| Formula | Case | Functional | Remark | Bader charge of W (ground state) [e] | Bader charge of W (with the core hole, counting its charge) [e] | Range of the initial-state W 4f7/2 shifts over the like atoms (highest less lowest) [eV] |
|---|---|---|---|---|---|---|
| bare W(110) surface | surface W atom (bonded to H and 10 W, and to C of the adsorbate; level with the adsorbate-free surface's top heavy atom; one of 3 alike) beside reacted AlEt3 (split into C2H5Al (on W) and 2 × C2H5 (on W)), coverage = 0.88/nm2 | r2SCAN on r2SCAN+rVV10 geometries | other products may be lower | 0.11 | -0.47 | 0.15 |